Calculated properties

Ta2Nb5, (0001)-oriented slab, parent-cubic {111} orientation, thickness of about 13 Å, with replacement of the outermost tantalum by molybdenum by MS-B86bl => electronic density of states near the Fermi level (within about 0.2 eV) 1.150 states/eV per atom
BaSe2O5 (C2/c), ultrathin sheet, N = 2 layers by rVV10 => CBM depth below vacuum 3.40 eV
CsCl-type TiRu, Pb_Ru, substituted fraction x = 1/16 by r²SCAN => electronic density of states near the Fermi level (within about 0.4 eV) 0.376 states/eV per atom
In4PAsSb2 (P-4m2), Sn substituting for Sb, 1 in 8 by r²SCAN => substitution energy E_sub 0.90 eV
Ti2Ru4PtAl3 (Cm), Ga_Al (next to 3 Al, 8 Ru and 3 Ti), substituted fraction x = 1/9 by HISS => electronic density of states near the Fermi level (within about 0.4 eV) 0.249 states/eV per atom
MgZrF6 (Fm-3m), V substituting for Zr, 1 in 4 by r²SCAN (remark: doubtful: the run may have ended in a false, metastable or unconverged electronic or spin state) => calculated HOMO-LUMO gap 0.000 eV
PtAuGa2, (110)-oriented slab, roughly 9 angstroms thick, using the ordered phase's crystallographic axes, outermost gallium atoms replaced by indium by GGA-PBEsol => E_vac − E_F 4.08 eV
KCaBrI2 (010) (P21/m), d_slab = 9.1 Å by r2SCAN+SOC (remark: doubtful: it includes the strain energy of another functional's geometry) => specific surface energy 0.21 J/m2
ordered Sr0.5Ca1.5Si0.75Ge0.25 (Pm) by N12 (remark: doubtful: the gap is so narrow that the bands may be crossed or inverted) => calculated E_gap 0.10 eV
Hf6GaSb2 (P-62m) by r²SCAN => a 7.516 Å, c-axis lattice parameter 3.879 Å, D_calc 12.11 g cm⁻³, ⟨d_NN⟩ 2.832 Å, average nearest-neighbor distance around Hf (CN = 11) 3.115 Å
LaPd5Ag2 (I4/mmm) by GGA-PBEsol => elastic stiffness coefficient c33 170.4 GPa, elastic stiffness coefficient c44 67.13 GPa, Voigt-Reuss-Hill Poisson ratio ν_VRH 0.357, polycrystalline longitudinal sound velocity 4.244 km/s, aggregate shear-wave velocity V_S 1.999 km/s, θ_D from the mean sound velocity 261.8 K
ordered FeSi4As1.5P2.5 (P1) by PET-OMat-S (machine-learned potential) => volume per atom 16.9 A^3/atom